Simulation summary

AlN (aluminium nitride), missing Al atom complexed with a missing N atom, spin-polarized, total moment 1 μB at charge state +1 and 0 μB at charge state 0, not the lowest-energy structure but a metastable one at charge state 0 by r2SCAN => configuration-coordinate difference ΔQ between the q = +1 and q = 0 equilibrium geometries 1.05 amu^½ Å, ΔR_max between charge states +1 and 0 0.09 angstrom
zinc-blende GaAs (F-43m), C on As's site next to a vacancy of As, net spin 1 μB at charge +1 and 0 μB at charge 0 by DD-r2SCAN (remark: one charge is never the lowest (negative U)) => configuration-coordinate difference ΔQ between the q = +1 and q = 0 equilibrium geometries 9.22 amu^½ Å, ΔR_max between charge states +1 and 0 0.81 angstrom
Zn on Al's site near the interface of amorphous Al2O3 on amorphous InGa3Zn2O8, 0.2 Å into the amorphous Al2O3 from interface 2, at a site bonded to 4 O by HSE06 (remark: one site in one model; involves a charge at which the stack's own anions bond to each other; this method missed its lab check; includes rebonding) => configuration-coordinate difference ΔQ between the +1 and -1 charge states 9.7 amu^½ Å
O_i near the a-HfO₂/a-Al₂O₃ interface, site in a-Al₂O₃ at 1.5 Å from interface no. 1, bound to 2 O in the +2 state and to 2 Al plus 1 Hf in the -2 state by HSE06 (remark: one site in one model; the glass itself may hold the carrier; this method missed its lab check; includes rebonding) => configuration-coordinate difference ΔQ between the +2 and 0 charge states 10.2 amu^½ Å
4H-carborundum, interstitial Ru atom, net magnetization 0 μB (q = 0), 1 μB (q = -1) by DD-r2SCAN (remark: one charge is never the lowest (negative U)) => configuration-coordinate difference ΔQ between the q = 0 and q = -1 equilibrium geometries 3.43 amu^½ Å, ΔR_max between charge states 0 and -1 0.39 angstrom
cubic scandium sesquioxide (Ia3̄, no. 206), N-on-O substitution, spin-polarized, total moment 1 μB at charge state +4 and 2 μB at charge state +3, not the lowest-energy structure but a metastable one at charge state +3 by r2SCAN (remark: it has rearranged away from the named sites; one charge is never the lowest (negative U); a lower electronic state was found) => configuration-coordinate difference ΔQ between the q = +4 and q = +3 equilibrium geometries 2.17 amu^½ Å, ΔR_max between charge states +4 and +3 0.16 angstrom
Si₂N₂O (disilicon dinitride oxide) (Cmc2₁, no. 36), Ni-on-Si substitution, net magnetization 5 μB (q = +1), 4 μB (q = 0) by DD-r2SCAN (remark: the spin is unsure) => configuration-coordinate difference ΔQ between the q = +1 and q = 0 equilibrium geometries 1.67 amu^½ Å, ΔR_max between charge states +1 and 0 0.13 angstrom
beta-Si3N4 (P63/m), Ti on Si's site next to a vacancy of N, on the N site with 3 Si neighbours at a mean 1.73 Å, net spin 0 μB at charge +3 and 1 μB at charge +2, in a metastable form at charge +3 by HSE06 (remark: one charge is never the lowest (negative U)) => configuration-coordinate difference ΔQ between the q = +3 and q = +2 equilibrium geometries 3.49 amu^½ Å, ΔR_max between charge states +3 and +2 0.59 angstrom